Calculated properties

crystal  symmetry  system  theory  remark  defect formation energy [eV]
V3TaTi4Si8  Pmm2, orthorhombic  neutral vanadium on the titanium site (site 4 of 4), 32-atom supercell, elemental reference states  OFR2  doubtful: it includes the strain energy of another functional's geometry  0.5
Hg3Cd4SeTe6  P1, triclinic  neutral tellurium vacancy (site 3 of 6), 28-atom supercell, elemental reference states  DFT (PBEsol)  -  1.8
Au6La  C2/c, monoclinic  neutral lanthanum vacancy, supercell of 28 atoms, under gold-rich conditions  r2SCAN meta-GGA  -  0.9
PdKRb2F6  I4/m, tetragonal  neutral native fluorine interstitial, 30-atom supercell, elemental reference states  r2SCAN-L  doubtful: it includes the strain energy of another functional's geometry  -1.1
Al7GaSr2  P-4m2, tetragonal  neutral aluminum vacancy (site 4 of 5), 40-atom supercell, elemental reference states  BEEF-vdW  doubtful  1.0
W3TaS7Se  Pm, monoclinic  neutral interstitial copper atom, 24-atom supercell, elemental reference states  r2SCAN+D3(BJ)  -  -0.1
AlMnSc  Imma, orthorhombic  neutral scandium on the aluminum site, 36-atom supercell, elemental reference states  r2SCAN meta-GGA  doubtful: the cells may be in different spin or electronic states, so their differences needn't come from the stated change  -3.1
MoTiHfSi6  P2, monoclinic  neutral molybdenum on the hafnium site, 36-atom supercell, elemental reference states  MACE-MPA-0 (machine-learned potential)  -  -0.3
Pt2TaS2Se4  Cm, monoclinic  neutral sulfur on the selenium site (site 3 of 4), 27-atom supercell, elemental reference states  optB88-vdW  doubtful: it includes the strain energy of another functional's geometry  -0.3
InTl2Fr  P2_1/m, monoclinic  neutral thallium vacancy (site 2 of 2), 32-atom supercell, elemental reference states  SG4  doubtful: it includes the strain energy of another functional's geometry  0.4
WTa3S6Te2  P1, triclinic  neutral sulfur vacancy (site 5 of 6), 24-atom supercell, elemental reference states  PET-OMat-S (machine-learned potential)  doubtful: it includes the strain energy of another functional's geometry  3.3
BiInSc4O  P2_1/m, monoclinic  neutral scandium vacancy (site 2 of 3), 28-atom supercell, elemental reference states  DFT (PBEsol)  doubtful: it relaxed to a cell whose proportions differ from the given one's by over 8%  1.2
MgPt2Al  P4/mmm  neutral Al vacancy, 32-atom cell, from the pure elements  DFT (PBEsol)  -  2.1
La2PtZn3Ga4  P-4m2  neutral Zn vacancy (5-fold site), 40-atom cell, from the pure elements  optPBE-vdW  doubtful: it includes the strain energy of another functional's geometry  0.9
Cu5PtCo2  Cmmm, orthorhombic  neutral platinum on the cobalt site (next to 2 Co, 8 Cu and 2 Pt), 32-atom supercell, elemental reference states  DFT (PBEsol)  -  -0.6
HfSeHBr  -  neutral Se vacancy in a sheet, 36-atom cell, from the pure elements  PET-OMat-S (machine-learned potential)  -  2.9
YGe  C2/c, monoclinic  neutral interstitial carbon atom, supercell of 32 atoms, under germanium-rich conditions  SCAN+rVV10  doubtful: it includes the strain energy of another functional's geometry  1.7
CuNi9Si2  P4/mmm, tetragonal  neutral nickel vacancy (site 4 of 4), 48-atom supercell, elemental reference states  PET-OMat-S (machine-learned potential)  -  1.4
Ti2Ca2BaH14  I4/mmm, tetragonal  neutral hydrogen vacancy (4-fold site), 38-atom supercell, elemental reference states  DFT-LDA  doubtful: it includes the strain energy of another functional's geometry  1.2
AgLa2Sr  P4mm, tetragonal  neutral lanthanum on the strontium site, 32-atom supercell, elemental reference states  PET-OMat-S (machine-learned potential)  -  0.1
ZnCu5O8  F-43m, cubic  neutral oxygen vacancy (next to 4 Cu), 28-atom supercell, elemental reference states  r2SCAN meta-GGA  -  1.1
Ba3Ca  P4/mmm  neutral Ba vacancy (next to 12 Ba and 2 Ca), 32-atom cell, Ca-rich  r2SCAN meta-GGA  -  1.0
Zn3Mg2S4Se  Cm, monoclinic  neutral sulfur vacancy (site 2 of 4), 30-atom supercell, elemental reference states  DFT-LDA  doubtful: it includes the strain energy of another functional's geometry  4.3
Nb2PdS2Se4  C2/m, monoclinic  neutral interstitial oxygen atom, 27-atom supercell, elemental reference states  SevenNet-l3i5 (machine-learned potential)  doubtful: it includes the strain energy of another functional's geometry  -0.1
GaK  Pnma, orthorhombic  neutral interstitial hydrogen atom, supercell of 32 atoms, under gallium-rich conditions  r2SCAN meta-GGA  -  0.0
CrGaAl2  I4/mmm  neutral Al-on-Ga antisite, 32-atom cell, from the pure elements  SevenNet-0 (machine-learned potential)  -  -0.3
Ga8P2As3Sb3  P3m1  neutral Sb-on-As antisite (site 2 of 3), 48-atom cell, from the pure elements  DFT (PBEsol)  -  0.4
SnSi5C4Ge2  Pm, monoclinic  neutral silicon vacancy (site 3 of 5), 24-atom supercell, elemental reference states  vdW-DF-cx  doubtful: it includes the strain energy of another functional's geometry  -1.1
ScYAsSe  R3m, rhombohedral  neutral arsenic vacancy, 28-atom supercell, elemental reference states  rVV10  doubtful: it includes the strain energy of another functional's geometry  3.5
TaNbWAl9  Fmm2  neutral W-on-Al antisite (next to 8 Al, 2 Nb and 2 Ta), 36-atom cell, from the pure elements  rev-vdW-DF2  doubtful: it includes the strain energy of another functional's geometry  1.8
La2Pt3AuAl4  P-4m2  neutral Pt vacancy (5-fold site), 40-atom cell, from the pure elements  r2SCAN meta-GGA  -  3.4
Al3Au7  P6_3mc, hexagonal  neutral aluminum on the gold site (12-fold site), supercell of 40 atoms, under aluminum-rich conditions  r2SCAN meta-GGA  doubtful  -0.2